Calculated properties

When PtTbZn (Pnma, #62) is calculated with GGA-PBE, the bulk modulus is 103 GPa.
When CoLi2O3 (Fddd, #70) is calculated with HSE, the net moment is 0.08 μB per atom.